First-principles data

La₆IrO₁₂ [R3̄], +3% equibiaxial strain in (0001), other strain components zero by r²SCAN => onset energy of strong light absorption (abs. coeff. 10/μm) 1.780 eV, R(589 nm) 24.67 %, real part of the complex refractive index at 589 nm 2.557, extinction coefficient κ (λ = 589 nm) 0.962, real part of the complex refractive index at 193 nm 2.456, extinction coefficient κ (λ = 193 nm) 0.910
TiAg [Fd3̄m] by SCAN => net spin moment 0.91 μ_B/atom
PbReF₆ [R3̄] by PBEsol => me* 2.10 m₀
V₄MnMo₃ [P4/mmm], P4/mmm chemical order, 50% hetero-pairs by optB88-vdW => electronic DOS in a window of about ±0.4 eV centered on the Fermi energy 0.713 states/eV per atom
Ir4Ru5 [I4/mmm] by PET-OMat-S (machine-learned potential) => GH 196.1 GPa, Young's modulus E in the Hill approximation 486.4 GPa, elastic constant C11 613.2 GPa, elastic constant C12 107.3 GPa, elastic constant C13 218.5 GPa, elastic constant C33 492.6 GPa
ZnPbSeTe [P3m1] by PBEsol+D3(BJ) => calculated energy gap 0.38 eV
CaAgSn₂ [P4/nmm] by PBEsol => electronic DOS in a window of about ±0.2 eV centered on the Fermi energy 0.483 states/eV per atom
Li₃UO₄ [I4/mmm] by PBEsol => net spin moment 0.12 μ_B/atom
V₃Ag [Pm3̄m] by PBEsol => atomic volume 14.0 A^3/atom
W2MnPtNi2 [P4mm] by LAK (remark: not the ground state) => electronic DOS in a window of about ±0.2 eV centered on the Fermi energy 0.552 states/eV per atom, degree of spin polarisation around EF 0.55 %, maximum local spin moment 3.754 Bohr magnetons
Sr2Pt4AgSb3 [P-4m2], -3% uniaxial strain along [001] by OFR2 (remark: doubtful) => electronic DOS in a window of about ±0.2 eV centered on the Fermi energy 0.368 states/eV per atom
ZrTaCSn [P3m1], P3m1 chemical order, 33% hetero-pairs by PBEsol => electronic DOS in a window of about ±0.4 eV centered on the Fermi energy 0.473 states/eV per atom